First-principles data

formula	system	method	remark	theoretical band gap at Γ of the host cell before the molecule is added [eV]
amorphous WO3	reaction W-O + H2O → W-OH + H-O of one molecule with one W-O bond, at one 2.06 Å bond picked for a low transition state, with the attacked W bonded to 6 O, and the leaving O to 2 W at an angle of 105° to the bond	PBE0-D3(BJ) on r2SCAN+rVV10 geometries	a learned potential made the glass; its cells are open ones, with large voids	4.51